Simulation summary

compound & space group & theory & total magnetic moment per atom [μB/atom] \\
\hline
Cs7Fe2O8 & P21/c & r²SCAN+U & 0.41 \\
KCu$_{3}$F$_{9}$ & #38 & DFT-r2SCAN & 0.00 \\
TlCaTiCl$_{6}$ & #15 & r²SCAN+U+rVV10 & 0.11 \\
Ti$_{2}$Ga & #194 & DFT-r2SCAN & 0.25 \\